DFT results

Sr on the Hf sublattice at the 180° domain boundary on (010) in polar orthorhombic HfO2 (Pca2_1, No. 29) (DW type: tetragonal pattern conserved with no polar-layer offset, charge: -2, defect position in nonpolar parent cell: (0, 0, 0), DW area per defect: 53 Å²) was studied in r2SCAN on r2SCAN+rVV10 geometries (remark: not checked against measurements; uncorrected for its images' field, which can attract the wall), where its unsigned energy difference of the defect between the two domains equals 0.002 eV.
Within LAK ΔSCF on r2SCAN geometries, an In atom (with a share of the trapped electrons; neighbours O at 2.13, 2.15, 2.21, 2.40 and 2.43 Å; nearest metal In at 2.84 Å; 3.62 Å from the defect) at interstitial H (charge -1; as a hydroxyl; nearest metals Zn at 2.4 Å, Zn at 2.5 Å, In at 2.6 Å, Zn at 3.0 Å and Ga at 3.4 Å) in amorphous InGaZnO4 (remark: not checked against measurements; a learned potential made the glass; metals trap two of the electrons, and in HSE06 such forms are almost never as stable as charge +1; without the cell's charged background, about 0.2 eV higher per unit of positive charge) is found to have an In 3d core-level binding energy shift relative to the In average in the defect-free film of -0.35 eV.
The band of the O-H stretch of OH bonded to Si (the lower in wavenumber of 2 such; one mode per cell) at the reacting site after the step O-Hf(C5H5)(NMe2)2* → O-HfH(C5H5)(NMe2)* + MeN=CH2 (earlier: HfCp(NMe2)3 binds at O-H and loses NMe2 as HNMe2) on low-cristobalite SiO2(101) (single-silanol coverage: 4.9 nm⁻²) (in-plane cell area of 1.6 nm²) was studied in GGA-PBEsol (remark: not checked against measurements; the product may have lower forms; rough, from few k-points), where its infrared intensity per cell, sum of the two in-plane polarizations equals 850 km/mol.
Within HSE, Li on Al's site in α-Al2O3 (space group R-3c) is found to have a full width at half maximum of the emission band at room temperature for electron capture at charge -1 of 0.82 eV.
W in place of one Sc atom 2.6 Å below the Sc-terminated ScSi(010) surface (axes c < a < b) was studied in r2SCAN+rVV10 on rescaled rev-vdW-DF2 geometries (remark: the same calculation in rev-vdW-DF2 missed its lab check on pure metals; run without spin, though it may be magnetic; reference state: run without spin, though it may be magnetic), where its ΔE_seg (this site minus the equivalent site at 4.8 Å depth) equals 0.20 eV.
Within scalar-relativistic ωB97M-V, the Ti + Te system (two neutral atoms in free space) (CM-frame energies, classical scattering off the repulsive wall of the lowest electronic state found) (remark: not checked against measurements) is found to have a transport cross-section σ_tr at E = 100 eV of 4.78 Å², a transport cross-section σ_tr at E = 300 eV of 2.89 Å², a transport cross-section σ_tr at E = 1000 eV of 1.47 Å² and a transport cross-section σ_tr at E = 3000 eV of 0.750 Å².
Within transition-state theory on HSE06-D3(BJ)//r2SCAN+rVV10, the etch step F2(g) → F (on a further Si and a further Si) + F (on the site's own Si), with the surface's Si-Si parted (the first reaction of F2 near the Si-Si back bond of (*Si)2SiF2; once the site has reacted with 1 F2) on Si(100) 2×1 with both atoms of every dimer bearing one F (surface area of 1.18 nm² per cell) (remark: r2SCAN+rVV10 missed its lab check on barriers; another bond may react more easily; the saddle may be that of another motion) is found to have a log10 of the gas-surface reaction rate per open site in s⁻¹ at 1 Torr and 25 °C, gas phase as the initial state of 1.7, a log10 of the gas-surface reaction rate per open site in s⁻¹ at 1 Torr and 250 °C, gas phase as the initial state of 2.3 and a log10 of the gas-surface reaction rate per open site in s⁻¹ at 1 Torr and 600 °C, gas phase as the initial state of 2.8.
S at the Σ11 (113)[1-10] symmetric tilt grain boundary in fcc Ir (substituting for Ir, 8.16 solute atoms per nm²) was studied in LAK + Landauer transport (remark: the same calculation in r2SCAN missed its lab check on pure metals' clean boundaries; may not be converged), where its additional specific resistance due to the solute equals 0.547 fΩ m², its area-normalized resistance equals 0.845 fΩ m², its average probability of electron reflection equals 62.9 % and its conductance per area from the Landauer formula equals 0.7442 ×10¹⁵ S/m².
An O atom (neighbours Zn at 1.91 Å (which has 4 O), Zn at 1.98 Å (4 O), In at 2.04 Å (4 O), In at 2.32 Å (6 O)) in amorphous multicomponent oxide with In, Ga and Zn cations in a mole ratio of 1:1:2 (pristine structure from quench run 4, 1 eV line broadening, absolute energy scale set by the measured peak of ZnO) was studied in LAK with a full core hole on r2SCAN geometries (remark: such values missed their lab check; a learned potential made the glass), where its rising-edge energy at 0.25 Mb in the O K-edge absorption spectrum equals 531.79 eV, its intensity-weighted mean energy of the O K-edge absorption (528–548 eV) equals 538.45 eV, its photon energy of the 1st of 3 absorption maxima at the oxygen K edge equals 533.8 eV, its O K-edge absorption peak energy (2nd of 3 peaks) equals 535.3 eV and its O K-edge XANES peak position (peak 3 of 3) equals 541.5 eV.
The reaction O-H* + (O)2Hf(NMe2)2* → (O)3Hf(NMe2)* + HNMe2 (later ligand exchange; following O-H* + Hf(NMe2)4 → O-Hf(NMe2)3* + HNMe2 and then O-H* + O-Hf(NMe2)3* → (O)2Hf(NMe2)2* + HNMe2; the grafted Hf is bonded to four O of the surface) on hydroxylated monoclinic HfO2(-111), with 2.3 terminal OH and 2.3 bridging OH per nm² (1.31 nm² cell) was studied in ωB97M-V//r2SCAN+rVV10 (remark: not checked against measurements; may be largely strain), where its desorption energy of the volatile product equals 1.84 eV.
Within r2SCAN ΔSCF on r2SCAN+rVV10 geometries, a Cl atom (bonded to Si, and to Zr of the surface) of intact adsorbed SiMe3Cl on hydroxylated m-ZrO2(-111) slab with 4.5 bridge-bonded OH per nm² of surface (0.75 nm⁻² coverage) (remark: not checked against measurements; at best metastable, as a reacted form is lower) is found to have a Cl 2p3/2 binding energy shift relative to Cl bonded to Si in gas-phase trimethylchlorosilane of -0.53 eV, an initial-state part of the Cl 2p3/2 shift (relative to Cl bonded to Si in gaseous SiMe3Cl) of 0.76 eV and a final-state (screening) part of the Cl 2p3/2 shift (relative to Cl bonded to Si in gaseous SiMe3Cl) of -1.29 eV.
Disorder due to antisite defects in Al3Ni2 (space group #164) (chemical long-range order 0.00 on a scale from 0 for random to 1 for ordered) was studied in GGA-PBEsol (remark: the lattice partly rebuilt itself on relaxing; a cell changed shape, which a film might not allow), where its crystal density equals 4.87 g/cm3 and its volume change relative to the perfect crystal with the same number of lattice sites (uncertainty at least 0.5 percentage points) equals 0.5 %.